LaRhGa4Si2 (space group P4/mmm); DFT-r2SCAN; elastic stiffness constant C33: 148.9 GPa; elastic stiffness constant C44: 54.47 GPa; ν_VRH: 0.335; longitudinal sound velocity vl (polycrystalline): 4.784 km s⁻¹; polycrystalline transverse sound velocity: 2.385 km s⁻¹; ΘD (elastic): 302.4 K
As9SeS5 (space group Cm); MACE-MPA-0 (machine-learned potential) (remark: doubtful: it includes the strain energy of another functional's geometry); excess enthalpy over a mechanical mixture of R-3m As3Se2 and R-3m As3S2: -2.276 meV atom⁻¹
Ca2Rh3AlSi4 (space group P-4m2), neutral Ca vacancy, 30-atom cell; DFT-HSE06; electronic density of states near the Fermi level (within about 0.4 eV): 0.414 states/eV per atom
K2HSBr(010) (space group P21/m), 14.4 Å film; DFT-HSE06; ionisation energy: 5.56 eV
SrCuCrS3 (space group P21/m), neutral Cu self-interstitial, 24-atom cell; DFT-r2SCAN (remark: doubtful: the moment doesn't fit the electron count, so bands are partly filled on this k-mesh); theoretical largest Eg near the Fermi energy: 0.448 eV; theoretical gap between the highest occupied and lowest unoccupied levels: 0.000 eV
Cs2Hg3Sn2S8 (space group P-1), Bi substituting for Hg (3-fold site), 1 in 6; DFT-PBEsol; length of lattice vector a: 6.929 Å; lattice parameter b: 7.780 Å; unit cell dimension c: 9.330 Å; mean dopant–neighbour distance over the 3 closest atoms: 2.713 Å; change in average atomic volume: 0.728 %
Zr5C2N3 (space group I4/mmm); r2SCAN+rVV10; theoretical electronic band gap: 0.00 eV
NbAlC(110) (space group P4/nmm), 8.9 Å film; DFT-PBEsol; electronic density of states near the Fermi level (within about 0.2 eV): 0.532 states/eV per atom
D019 WCo3, vanadium dopant on a Co site, 1 in 18; DFT-PBEsol; electronic density of states near the Fermi level (within about 0.4 eV): 0.977 states/eV per atom; spin polarisation in the vicinity of the Fermi level: 0.52 %; largest atomic spin magnetic moment: 0.447 μ_B
MgScGa6 (space group P4/mmm); DFT-HSE06; electronic density of states near the Fermi level (within about 0.4 eV): 0.344 states/eV per atom
Pd3Rh4PtAg4 (space group Cm); DFT-PBEsol; electronic density of states near the Fermi level (within about 0.4 eV): 1.255 states/eV per atom; polycrystalline shear modulus in the Voigt-Reuss-Hill approximation: 73.41 GPa; Young's modulus (Voigt–Reuss–Hill average): 195.9 GPa; Γ-point frequency of the computational cell's topmost phonon branch: 232.9 1/cm; excess enthalpy over a mechanical mixture of P2/m RhPtAg and P2/m PdRhAg: -2.454 meV atom⁻¹; ν_VRH: 0.335
copper(II) tantalate (space group Immm), W dopant on a Ta site, 1 in 8; DFT-HSE06 (remark: doubtful: it includes the strain energy of another functional's geometry); substitutional energy: 3.29 eV
SrAgO2 (space group P4/mmm), neutral Sr vacancy defect, 32-atom cell; DFT-r2SCAN; electronic density of states near the Fermi level (within about 0.4 eV): 0.249 states/eV per atom
ordered W0.75Mo0.25 (space group P4/mmm); DFT-PBEsol; electronic density of states near the Fermi level (within about 0.4 eV): 0.517 states/eV per atom
FeCo2Pt3Ni2 (space group P4mm), Au dopant on a Co site (next to 4 Co and 8 Pt), 25% Au; optB88-vdW; electronic density of states near the Fermi level (within about 0.4 eV): 1.276 states/eV per atom; spin polarisation in the vicinity of the Fermi level: -49.16 %; total spin moment ms of the cell: 15.48 μ_B; largest atomic spin magnetic moment: 2.817 μ_B
NbSn2Se3S3 (space group Cm); rVV10; electronic density of states near the Fermi level (within about 0.4 eV): 0.294 states/eV per atom; excess enthalpy over a mechanical mixture of C2/m NbSn2S6 and C2/m NbSn2Se6: -12.79 meV atom⁻¹
c-boron nitride, P dopant on a N site, 1 in 27; optB88-vdW (remark: doubtful: it includes the strain energy of another functional's geometry); substitutional energy: 7.29 eV
barium zinc oxysulfide(11-20) (space group P3m1), 4.0 Å film; DFT-HSE06; E_vac − E_CBM: 1.36 eV
Pd3Zn2O8 (space group C2/m); DFT-r2SCAN; volume per atom: 11.3 Å³/atom
La3Ni2Ge2(100) (space group Immm), 8.5 Å film; DFT-PBEsol; vacuum work function: 3.26 eV
KLaSiSe4 (space group P21), Ga dopant on a Si site, 1 in 4; DFT-r2SCAN; length of lattice vector a: 6.964 Å; lattice parameter b: 6.806 Å; unit cell dimension c: 9.136 Å; mean dopant–neighbour distance over the 4 closest atoms: 2.394 Å; change in average atomic volume: -1.026 %
Ru4FeAl5 (space group P4/mmm); DFT-r2SCAN (remark: doubtful); volume per atom: 13.2 Å³/atom
HfMoO4 (space group I41/amd), (110) surface, 5.3 Å film; DFT-HSE06; largest atomic spin magnetic moment: 1.442 μ_B
NaHgSe(010) (space group C2/m), 5.4 Å film; r2SCAN+SOC (remark: doubtful: it includes the strain energy of another functional's geometry); surface energy per unit area: 0.23 J m⁻²